Na$_{2}$AcYSe$_{4}$ in P2/m, monoclinic, Cd replacing Na (site 1 of 2), 1 of 8 replaced by rSCAN (remark: doubtful: it includes the strain energy of another functional's geometry) -> energy of substitution 2.68 eV
Bi$_{5}$S$_{8}$ in F$\bar{4}$3m, cubic by BEEF-vdW -> DOS within ~0.4 eV of E$_{F}$ 0.335 states/eV per atom
Sr2PAt in R-3m by PBEsol -> cell volume per atom 34.6 Å^3/atom
Nb$_{3}$Mn$_{2}$Ru in P4/mmm, tetragonal, Hf replacing Nb (next to 8 Mn and 6 Nb), 1 of 12 replaced by r2SCAN -> unit cell dimension a 3.091 Å, c 9.312 Å, average bond length at the dopant site (14 nearest neighbors) 2.860 Å, volume change per atom 0.700 %